DFT results

At the r²SCAN level, Zn on Ti's site in anatase TiO2 (I41/amd) (charge -2) (remark: such values missed their lab check, which had only other elements) shows a mean initial-state Ti 2p binding energy shift of 4 atoms at 3.0 Å from the defect centre, relative to the pristine crystal of -0.36 eV and a mean initial-state Ti 2p binding energy shift of 4 atoms at 3.7 Å from the defect centre, relative to the pristine crystal of -0.34 eV.